## alpha-cristobalite SiO$_2$ (101) surface carrying 4.9 × 10¹⁴ single silanols/cm², band of the bend of CH bonded to two C and Hf (the 3rd highest in wavenumber of 4 such; 6 modes per cell) at the reacting site after the step O-H* + Hf(MeCp)2Me(OMe) → O-Hf(MeCp)2Me* + MeOH, cell area 1.6 nm²
r2SCAN+rVV10 results
remark: not checked against measurements; the product may have lower forms
infrared intensity (per cell, field normal to the surface): 13 km/mol

## adsorbate-free Ag(111), band of the rock of CH3 bonded to N (mixed with the antisymmetric N-C stretch of CH3 bonded to N; the 3rd highest in wavenumber of 3 such; one mode per cell) at the reacting site after the step SiMe3(NMe2) → SiMe3* + NMe2*, cell area 1.2 nm²
r2SCAN+rVV10 results
remark: not checked against measurements; the product may have lower forms
infrared intensity (per cell, field normal to the surface): 0.0 km/mol

## surface-hydroxylated α-Al$_2$O$_3$(0001) with bridge-bonded OH at an areal density of 15.3 nm⁻², band of the Al-O stretch of OH bonded to two Al and Hf (one mode per cell) at the reacting site before the step O-H* + O-Hf(OH)3* → (O)2Hf(OH)2* + H2O (earlier: HfCl4 binds at O-H and loses Cl as HCl, then H2O replaces the grafted group's Cl with OH, releasing HCl (three times)), cell area 1.4 nm²
r2SCAN+rVV10 results
remark: not checked against measurements; less sure, as it couples to atoms that were held
infrared intensity (per cell, field normal to the surface): 2.6 km/mol

## Ge(100)-(2×1):H,SH (one of each per dimer, SH at the same end of every dimer in a row), band of the skeletal bend at Hf bonded to three N and S (mixed with the skeletal bend at N bonded to two C and Hf; torsion of CH3 bonded to N; one mode per cell) at the reacting site after the step S-H* + Hf(NMe2)4 → S-Hf(NMe2)3* + HNMe2, cell area 1.3 nm²
PBEsol results
remark: not checked against measurements; the product may have lower forms; rough, from few k-points
infrared intensity (per cell, summed over both in-plane directions): 45 km/mol

## H-terminated Si$_{0.5}$Ge$_{0.5}$(100)-(2×1) (one H per dimer atom), band of the bend of GeH bonded to Ge and two Si (mixed with the bend of GeH bonded to three Si; 2 modes per cell) at the reacting site before the step Si-H* + MoO2Cl2 → Si-MoO2Cl* + HCl, cell area 1.2 nm²
rev-vdW-DF2 results
remark: not checked against measurements; one random arrangement of the alloy
infrared intensity (per cell, field normal to the surface): 0.1 km/mol

## adsorbate-free W(110), band of the Hf-Cl stretch of Cl bonded to Hf (one mode per cell) at the reacting site after the step HfCl4 → HfCl3* + Cl*, cell area 1.1 nm²
r2SCAN+rVV10 results
remark: not checked against measurements; the product may have lower forms
infrared intensity (per cell, field normal to the surface): 22 km/mol

## (0001)-oriented β-Si$_3$N$_4$ with 6.0 NH$_2$ and 6.0 NH surface species per nm², band of the Si-N stretch of NH2 bonded to Si (mixed with the motion of the slab's own bonds; 6 modes per cell) at the reacting site before the step N-H* + HfBr4 → N-HfBr3* + HBr, cell area 1.5 nm²
r2SCAN+rVV10 results
remark: not checked against measurements
infrared intensity (per cell, field normal to the surface): 130 km/mol

## hydroxyl-covered monoclinic ZrO$_2$(001) with 7.5 bridged OH groups per nm², band of the bend of OH bonded to two Zr (the highest in wavenumber of 4 such; 4 modes per cell), cell area 1.1 nm²
HSE06-D3(BJ) results
remark: not checked against measurements
infrared intensity (per cell, field normal to the surface): 10 km/mol

## hydroxylated bixbyite Y2O3(111), with 3.1 bridging OH per nm², band of the skeletal bend at Y bonded to six O (mixed with the skeletal bend at Si bonded to three C and O; one mode per cell) at the reacting site after the step O-H* + SiMe3(NMe2) → O-SiMe3* + HNMe2, 1.9 nm² cell
r2SCAN+rVV10 results
remark: not checked against measurements; the product may have lower forms; less sure, as it couples to atoms that were held
infrared intensity (per cell, field normal to the surface): 1.4 km/mol

## H-terminated Si(111) (apart from the reaction site), band of the rock of SiH2 bonded to Cl and Si (mixed with the motion of the slab's own bonds; one mode per cell) at the reacting site after the step SiH2Cl2(g) → SiH2Cl* + Cl* (at two neighbouring top atoms (bare Si and bare Si)), cell area 1.2 nm²
r2SCAN+rVV10 results
remark: not checked against measurements; the product may have lower forms
infrared intensity (per cell, field normal to the surface): 0.3 km/mol

## bare Ir(111), band of the antisymmetric Si-F stretch of F bonded to Si (the higher in wavenumber of 2 such; one mode per cell) at the reacting site before the step F* + SiF3* → SiF4 (earlier: SiF4 dissociates at its bond to F), 1.0 nm² cell
PBEsol results
remark: not checked against measurements
infrared intensity (per cell, field normal to the surface): 0.0 km/mol

## hydroxylated m-HfO$_2$($\bar{1}$11) with 2.3 terminal and 2.3 bridging OH groups per nm², band of the O-H stretch of OH bonded to Hf (one mode per cell) at the reacting site before the step O-H* + MoOCl4 → O-MoOCl3* + HCl, cell area 1.3 nm²
rev-vdW-DF2 results
remark: not checked against measurements; other bonds also changed, which the equation doesn't show
infrared intensity (per cell, field normal to the surface): 12 km/mol